Computed values

Si dangling bond (backed by two Si and one O) with added NH2 near the interface of HfO2/SiO2 on Si(001), 0.6 Å into the Si from interface 1, the upper (001) face of Si against SiO2; DFT (r2SCAN) (remark: one site in one model; the site was built around H, so may be tight; a lower structure may be missing; not checked against measurements); NH<sub>2</sub>-radical binding energy (bound if >0), q = 0 before and after binding: 3.97 eV; binding energy (positive if bound) relative to a free NH2 radical (Fermi level at the VBM of Si): 3.86 eV; binding energy (positive if bound) relative to a free NH2 radical (Fermi level at mid-gap of Si): 3.97 eV; binding energy (positive if bound) relative to a free NH2 radical (Fermi level at the CBM of Si): 3.97 eV